thermal ALD of Ru on Ru(0001) using RuCl4 and H2O, doses: 10 Pa for 2 s then 100 Pa for 10 s, with 5 s purges | a mean-field microkinetic model on r2SCAN+rVV10//rev-vdW-DF2 (worse than guessing on published processes) (remark: this model missed its lab check; the precursor may be bound too weakly, as this method favours another spin; no growth of Ru; that may be false, as this functional puts deposition too far uphill) | net Ru deposition per ALD cycle at 100 °C 0.00 atoms/nm² | net Ru deposition per ALD cycle at 200 °C 0.00 atoms/nm²
cubic Cu2LiSi (Fm-3m, No. 225) | DFT-PBEsol (remark: not checked against measurements) | total Fermi surface area, summed over both spins 33.9 Å⁻² | average Fermi velocity 10.9 ×10⁵ m/s | density of states at the Fermi level 0.223 states/(eV atom)